First-principles data

EAM (force field) predicts that AgAl$_6$ [C2/m] has a volume of 16.7 Å3/atom. GGA-PBEsol predicts that niobium replacing titanium in ordered Hf$_{1.5}$Ti$_{0.5}$AlC [P3m1] (1/4 substitution) has a substitution energy of 0.09 eV. GGA-PBEsol gives ordered Cs$_{1.5}$Rb$_{0.5}$O [Pn$\bar{3}$m] a hole effective mass m$_h$* harmonically averaged over directions of 1.972 m_e. GGA-PBEsol gives a (001) slab of manganese(II) selenide (≈8 Å thick, Mn → Ni substitution at the outermost Mn sites) a calculated electronic band gap of 0.00 eV. HSE06 predicts that trigonal tellurium has a calculated E$_g$^dir of 0.626 eV. In experiments on it, the band gap is 0.33 eV (0 K). GGA-PBEsol gives a (010) slab of titanium monosilicide [Cmmm] (film thickness 4.1 Å) a workfunction of 3.74 eV. LDA gives rhombohedral indium sesquioxide a formation energy per atom of -1.91 eV/atom. When In2O3 (R-3c) is measured, the formation enthalpy is -925.92 kJ/mol, or -1.9193 eV/atom (α, 298 K). GGA-PBE gives a (100) slab of TiFe$_3$Co$_2$ [Cmmm] (film thickness 4.0 Å) (remark: doubtful) a workfunction of 4.50 eV.